- reaction of cyclopentadienylzirconium trichloride (ZrCpCl3*) with AlH3* to ZrCpCl2* + AlH3Cl* on Al-terminated D0_23 ZrAl3(110): harmonic transition-state theory on optB88-vdW//rev-vdW-DF2 (remark: the same calculation in rev-vdW-DF2 missed its lab check on barriers; the saddle is mainly another motion than the bond's breaking; further bonds break past the saddle) log₁₀(k1/s⁻¹), forward step, per site with θ = 1 for each adsorbed reactant, T = 200 °C 7.1, log₁₀(k1/s⁻¹), forward step, per site with θ = 1 for each adsorbed reactant, T = 300 °C 8.0, log₁₀(k1/s⁻¹), forward step, per site with θ = 1 for each adsorbed reactant, T = 400 °C 8.7, log10(k_rev/s⁻¹) at 300 °C, per site at unit coverages 7.1
- the reaction CHNH2* → CHNH* + H* on Al/Cu-terminated η2-CuAl(001) (axes b < c < a): harmonic transition-state theory on optB88-vdW//rev-vdW-DF2 (remark: the same calculation in rev-vdW-DF2 missed its lab check on barriers) log10 of the forward rate constant in s⁻¹ at 200 °C 4.5, log10 of the forward rate constant in s⁻¹ at 300 °C 6.1, log10 of the forward rate constant in s⁻¹ at 400 °C 7.2, log10(k_rev/s⁻¹) at 300 °C, per site at unit coverages 2.2
- elementary step HCOOH* ⟶ COOH* + H* on a Ru(10-15) surface precovered with 2,4-dimethylpentadienyl (C7H11) at 1.2 nm⁻², 1.69 nm² cell, dmpd: 2,4-dimethylpentadienyl: harmonic transition-state theory on r2SCAN+rVV10//rev-vdW-DF2 (remark: the same calculation in rev-vdW-DF2 missed its lab check on clean surfaces' barriers) log10 of the forward rate constant in s⁻¹ at 200 °C 9.5, log10 of the forward rate constant in s⁻¹ at 300 °C 10.2, log10 of the forward rate constant in s⁻¹ at 400 °C 10.7, log10(k_rev/s⁻¹) at 300 °C, per site at unit coverages 3.2
- the reaction Al(CH3CH(CH2)CH3)2Cl* → Al(CH3CH(CH2)CH3)Cl* + CH3CH(CH2)CH3* on Al-terminated Ni2Al3(10-11): harmonic transition-state theory on rev-vdW-DF2 (remark: this method missed its lab check on barriers) log10 of the forward rate constant in s⁻¹ at 200 °C 8.2, log10 of the forward rate constant in s⁻¹ at 300 °C 9.0, log10 of the forward rate constant in s⁻¹ at 400 °C 9.5, log10(k_rev/s⁻¹) at 300 °C, per site at unit coverages 5.5, base-10 logarithm of the reactive sticking coefficient at 300 °C 0.0
- the reaction Al(CH3)2Cl* → Al(CH3)2* + Cl* on Al-terminated RuAl(100) precovered with 3.1 (Cp) per nm², 1.61 nm² cell: harmonic transition-state theory on RPBE//rev-vdW-DF2 (remark: the barrier may be far too high, as the top wasn't joined to the reactant; no saddle, as the path falls straight to the products; may be too fast, as any rise to the separated fragments isn't counted) log10 of the forward rate constant in s⁻¹ at 200 °C -6.7, log10 of the forward rate constant in s⁻¹ at 300 °C -3.8, log10 of the forward rate constant in s⁻¹ at 400 °C -1.8
- reaction chd* → cyclo[CH2CHCHCHCHCH]* + H* on Rh(111) precovered with 1.9 acac per nm², 1.57 nm² cell, acac: acetylacetonate, chd: 1,3-cyclohexadiene: harmonic transition-state theory on rev-vdW-DF2 (remark: this method missed its lab check on clean surfaces' barriers; may be too fast, as any rise to the separated fragments isn't counted) log10 of the forward rate constant in s⁻¹ at 200 °C 11.5, log10 of the forward rate constant in s⁻¹ at 300 °C 11.8, log10 of the forward rate constant in s⁻¹ at 400 °C 12.0
- elementary step CH2CN* → CHCN* + H* at the Hf/N-terminated (100) surface of HfN: harmonic transition-state theory on rev-vdW-DF2 (remark: this method missed its lab check on barriers) log10 of the forward rate constant in s⁻¹ at 200 °C 1.0, log10 of the forward rate constant in s⁻¹ at 300 °C 3.1, log10 of the forward rate constant in s⁻¹ at 400 °C 4.5, log10(k_rev/s⁻¹) at 300 °C, per site at unit coverages 3.1
- splitting of surface-bound Ir(C2H4)(acac) into Ir(C2H4)* and acac* at Ir(100), acac: acetylacetonate: harmonic transition-state theory on optB88-vdW//rev-vdW-DF2 (remark: the same calculation in rev-vdW-DF2 missed its lab check on barriers; the saddle is mainly another motion than the bond's breaking) log10 of the forward rate constant in s⁻¹ at 200 °C 10.2, log10 of the forward rate constant in s⁻¹ at 300 °C 10.7, log10 of the forward rate constant in s⁻¹ at 400 °C 11.0, log10(k_rev/s⁻¹) at 300 °C, per site at unit coverages 8.8
- the reaction SiH2I2* → SiH2I* + I* on Si-terminated NbSi2(10-12) precovered with 9.1 Cl per nm², 1.53 nm² cell: harmonic transition-state theory on optB88-vdW//rev-vdW-DF2 (remark: the same calculation in rev-vdW-DF2 missed its lab check on clean surfaces' barriers; the surface itself rearranges; the layer rearranges into a lower form than its reference; it may split as it lands; the layer has a lower arrangement that the search missed; counts from the reactant's rearranged layer; the top may be too high, as its layer is in a higher form than the reactant's; the search may have missed a lower arrangement of the layer; may include a further rebuilding of the surface) log10 of the forward rate constant in s⁻¹ at 200 °C -17.6, log10 of the forward rate constant in s⁻¹ at 300 °C -12.4, log10 of the forward rate constant in s⁻¹ at 400 °C -8.8
- formation of Mo(NH)(CO)3* and CO* from Mo(NH)(CO)4* on the Mo/N-terminated (001) facet of β-phase Mo2N: harmonic transition-state theory on r2SCAN+rVV10//rev-vdW-DF2 (remark: the same calculation in rev-vdW-DF2 missed its lab check on barriers; an earlier saddle may be higher) log10 of the forward rate constant in s⁻¹ at 200 °C 12.4, log10 of the forward rate constant in s⁻¹ at 300 °C 12.4, log10 of the forward rate constant in s⁻¹ at 400 °C 12.4, log10(k_rev/s⁻¹) at 300 °C, per site at unit coverages 8.7
- step in which adsorbed CH2CH2I and adsorbed O react to give adsorbed CH2ICH and adsorbed OH on W(110): harmonic transition-state theory on rev-vdW-DF2 (remark: this method missed its lab check on barriers; the path's real top is probably higher; only an estimate, as no saddle converged) log₁₀(k1/s⁻¹), forward step, per site with θ = 1 for each adsorbed reactant, T = 200 °C 2.5, log₁₀(k1/s⁻¹), forward step, per site with θ = 1 for each adsorbed reactant, T = 300 °C 4.4, log₁₀(k1/s⁻¹), forward step, per site with θ = 1 for each adsorbed reactant, T = 400 °C 5.9
- reaction Si2Cl6* → 2 SiCl3* on Si-terminated PtSi(011) (axes b < a < c) precovered with 3.8 PF3 per nm², 1.58 nm² cell: harmonic transition-state theory on RPBE//rev-vdW-DF2 (remark: the layer has a lower arrangement that the search missed; the surface itself rearranges; only an estimate, as no saddle converged; may be too fast, as any rise to the separated fragments isn't counted; the reactant is unbound in this method, so this means little) log10 of the forward rate constant in s⁻¹ at 200 °C -20.2, log10 of the forward rate constant in s⁻¹ at 300 °C -14.7, log10 of the forward rate constant in s⁻¹ at 400 °C -10.8
- bond scission in CHCCHCHCHC* to give CHCHCHC* and CHC* on NiSi(010) with a mixed Ni–Si termination (axis convention b < a < c): harmonic transition-state theory on optB88-vdW//rev-vdW-DF2 (remark: the same calculation in rev-vdW-DF2 missed its lab check on barriers; the surface itself rearranges; a much lower path may exist) log10 of the forward rate constant in s⁻¹ at 200 °C -7.0, log10 of the forward rate constant in s⁻¹ at 300 °C -3.4, log10 of the forward rate constant in s⁻¹ at 400 °C -0.9, log10(k_rev/s⁻¹) at 300 °C, per site at unit coverages 1.3
- reaction Al(iPr-amd)* → Al* + iPr-amd* on Al/Cu-terminated θ-CuAl2(101), iPr-amd: N,N'-diisopropylacetamidinate: harmonic transition-state theory on rev-vdW-DF2 (remark: this method missed its lab check on barriers; the saddle has no imaginary mode on a rigid slab; the surface itself rearranges) log10 of the forward rate constant in s⁻¹ at 200 °C 5.9, log10 of the forward rate constant in s⁻¹ at 300 °C 6.9, log10 of the forward rate constant in s⁻¹ at 400 °C 7.6, log10(k_rev/s⁻¹) at 300 °C, per site at unit coverages 8.3
- reaction Ti(CH3)2(Cp)* → Ti(CH3)(Cp)* + CH3* on Si/Ti-terminated C54-TiSi2(131) (axes a < b < c): harmonic transition-state theory on r2SCAN+rVV10//rev-vdW-DF2 (remark: the same calculation in rev-vdW-DF2 missed its lab check on barriers) log10 of the forward rate constant in s⁻¹ at 200 °C 12.6, log10 of the forward rate constant in s⁻¹ at 300 °C 12.6, log10 of the forward rate constant in s⁻¹ at 400 °C 12.7, log10(k_rev/s⁻¹) at 300 °C, per site at unit coverages 7.9
- the reaction SiI3CH2CHCH2* → CH2CHCH2* + SiI3* on Co/Si-terminated CoSi2(110): harmonic transition-state theory on RPBE//rev-vdW-DF2 log10 of the forward rate constant in s⁻¹ at 200 °C 0.4, log10 of the forward rate constant in s⁻¹ at 300 °C 2.8, log10 of the forward rate constant in s⁻¹ at 400 °C 4.5, log10(k_rev/s⁻¹) at 300 °C, per site at unit coverages -5.4, base-10 logarithm of the reactive sticking coefficient at 300 °C -18.2
- the reaction MoO(CH2CHCH2)* → Mo(CH2CHCH2)* + O* on Mo(111): harmonic transition-state theory on r2SCAN+rVV10//rev-vdW-DF2 (remark: the same calculation in rev-vdW-DF2 missed its lab check on barriers) log10 of the forward rate constant in s⁻¹ at 200 °C 4.3, log10 of the forward rate constant in s⁻¹ at 300 °C 6.0, log10 of the forward rate constant in s⁻¹ at 400 °C 7.1, log10(k_rev/s⁻¹) at 300 °C, per site at unit coverages 7.3
- CH3CH2CH2CH2* dissociation to CH3CH2CH2CH* and H* on Mo/Si-terminated t-MoSi2(110): harmonic transition-state theory on optB88-vdW//rev-vdW-DF2 (remark: the same calculation in rev-vdW-DF2 missed its lab check on barriers) log10 of the forward rate constant in s⁻¹ at 200 °C 6.7, log10 of the forward rate constant in s⁻¹ at 300 °C 7.8, log10 of the forward rate constant in s⁻¹ at 400 °C 8.6, log10(k_rev/s⁻¹) at 300 °C, per site at unit coverages 6.9
- detachment of the acac ligand from AlH(acac)* on NiAl(100) (Al-terminated), acac: acetylacetonate: harmonic transition-state theory on optB88-vdW//rev-vdW-DF2 (remark: the same calculation in rev-vdW-DF2 missed its lab check on barriers) log10 of the forward rate constant in s⁻¹ at 200 °C 4.7, log10 of the forward rate constant in s⁻¹ at 300 °C 6.2, log10 of the forward rate constant in s⁻¹ at 400 °C 7.3, log10(k_rev/s⁻¹) at 300 °C, per site at unit coverages 4.3
- NiCl2* → NiCl* + Cl* step on Ni-terminated δ-Ni2Si(100), indexed with b < a < c, at an H precoverage of 11.5 nm⁻², 1.05 nm² cell: harmonic transition-state theory on optB88-vdW//rev-vdW-DF2 (remark: the same calculation in rev-vdW-DF2 missed its lab check on clean surfaces' barriers) log10 of the forward rate constant in s⁻¹ at 200 °C 9.7, log10 of the forward rate constant in s⁻¹ at 300 °C 10.2, log10 of the forward rate constant in s⁻¹ at 400 °C 10.6, log₁₀ of the reaction probability per gas-surface collision at 300 °C, without blocking by the layer 0.0
- Al(CH3)3F(a) → Al(CH3)2F(a) + CH3(a) on the platinum (111) surface: harmonic transition-state theory on rev-vdW-DF2 (remark: this method missed its lab check on barriers; a bond is so stretched that an adsorbate may be little more than its pieces) log10 of the forward rate constant in s⁻¹ at 200 °C 11.0, log10 of the forward rate constant in s⁻¹ at 300 °C 11.3, log10 of the forward rate constant in s⁻¹ at 400 °C 11.5, log10(k_rev/s⁻¹) at 300 °C, per site at unit coverages 4.5
- the reaction HBr* → Br* + H* on Sc/Si-terminated ScSi(010) (axes c < a < b): harmonic transition-state theory on optB88-vdW//rev-vdW-DF2 (remark: the same calculation in rev-vdW-DF2 missed its lab check on barriers; the saddle is mainly another motion than the bond's breaking) log10 of the forward rate constant in s⁻¹ at 200 °C 12.3, log10 of the forward rate constant in s⁻¹ at 300 °C 12.3, log10 of the forward rate constant in s⁻¹ at 400 °C 12.3, log10(k_rev/s⁻¹) at 300 °C, per site at unit coverages -10.9, base-10 logarithm of the reactive sticking coefficient at 300 °C 0.0
- surface step Ta(CH3)3Cl2* + H* → Ta(CH3)3Cl* + HCl* on the Al-terminated Al3Ta(110) surface carrying 17.2 preadsorbed H per nm², 1.4 nm² cell: harmonic transition-state theory on optB88-vdW//rev-vdW-DF2 (remark: the same calculation in rev-vdW-DF2 missed its lab check on clean surfaces' barriers; the surface itself rearranges; the layer rearranges into a higher form than its reference, and a lower one may exist; the barrier may be too high, as the path starts above the reactants' lowest state; the search may have missed a lower arrangement of the layer; may include a further rebuilding of the surface; the path's real top is probably higher; a lower path may have been missed; only an estimate, as no saddle converged; may be too fast, as any rise to the separated fragments isn't counted) log₁₀(k1/s⁻¹), forward step, per site with θ = 1 for each adsorbed reactant, T = 200 °C -22.8, log₁₀(k1/s⁻¹), forward step, per site with θ = 1 for each adsorbed reactant, T = 300 °C -16.1, log₁₀(k1/s⁻¹), forward step, per site with θ = 1 for each adsorbed reactant, T = 400 °C -11.4
- loss of one Cl atom from adsorbed SiCl2N(CH3)2 to the surface, forming SiClN(CH3)2* and Cl*, on Si-terminated Mo5Si3(110): harmonic transition-state theory on r2SCAN+rVV10//rev-vdW-DF2 (remark: the same calculation in rev-vdW-DF2 missed its lab check on barriers) log10 of the forward rate constant in s⁻¹ at 200 °C 7.8, log10 of the forward rate constant in s⁻¹ at 300 °C 8.8, log10 of the forward rate constant in s⁻¹ at 400 °C 9.4, log10(k_rev/s⁻¹) at 300 °C, per site at unit coverages 2.4